compound  symmetry  method  result
Zr4GeSb  P4/mcc  r2SCAN  ε″ (interband, 0.5 eV) 51; ε″ (interband, 0.75 eV) 37; ε″ (interband, 1 eV) 33; ε″ (interband, 1.25 eV) 27; ε″ (interband, 1.5 eV) 23; ε″ (interband, 2 eV) 20
AgCrP2Se6  C2  r2SCAN+rVV10 shifted to the HSE06 gap  long-wavelength index of refraction 3.00; electronic dielectric constant 9.01; 589 nm refractive index 3.47; long-wavelength Δn 0.600; birefringence at a wavelength of 589 nm 0.929; absorption threshold for vertical transitions at α = 1 μm⁻¹ 1.62 eV
NbIr5Al4  P4/mmm  r2SCAN  mean atoms-in-molecules (AIM) basin volume for Nb 13.0 Å^3; mean atoms-in-molecules (AIM) basin volume for Ir 21.9 Å^3; mean atoms-in-molecules (AIM) basin volume for Al 4.1 Å^3
Sr2Ni16Ga  R3m  r2SCAN  atomic volume 13 Å³ per atom